{"formula": "rock salt AlN with Mg on 16.7% of the cation sites and Ti on 16.7% of the cation sites", "case": "stress-free, one quasi-random Al32Mg8Ti8N48 cell", "xc": "r2SCAN+rVV10", "remark": "not checked against measurements", "lattice parameter a [Å]": 4.117}